[DFT-r2SCAN] Zn₅Ag₃ (Cmmm): plasma frequency = 8.89 eV, rms Fermi velocity = 14.3 ×10⁵ m/s, resistivity times mean free path = 9.09 ×10⁻¹⁶ Ω m², lowest plasma frequency = 8.58 eV, highest plasma frequency = 9.06 eV, resistivity times mean free path along best axis = 8.75 ×10⁻¹⁶ Ω m²
[DFT-r2SCAN] AlSc₃ (P6₃/mmc): mean Bader basin volume (Sc) = 15.8 Å³, mean Bader basin volume (Al) = 36.8 Å³
[DFT-r2SCAN] Ba2Cu4InGe3 (P-4m2): wavelength (dip in reflectance) = 470 nm, reflectance (dip in reflectance) = 33 %
[DFT-r2SCAN] KAgPb2 (Cmcm): formation energy = -0.18 eV per atom
[r²SCAN+U+rVV10 shifted to the HSE06 gap] Tl2InTiBr6 (P-1): refractive index at 589 nm (at 22° from b) = 2.33, refractive index at 589 nm (at 51° from c) = 2.40, refractive index at 589 nm (at 53° from a) = 2.41
[DFT-r2SCAN] Zn₆Au₅Ag (Cmmm): colour CIELAB (L*) = 85, colour CIELAB (a*) = 4, colour CIELAB (b*) = 1, colour CIELAB (C*) = 4
[r²SCAN+rVV10] BiSb₄S₈ (F4̄3m): formation energy = -0.18 eV per atom
[DFT-r2SCAN] ordered Hf₀.₅Ti₀.₅Mn (Fm3̄m): mean Bader basin volume (Hf) = 16.2 Å³, mean Bader basin volume (Ti) = 11.9 Å³, mean Bader basin volume (Mn) = 18.5 Å³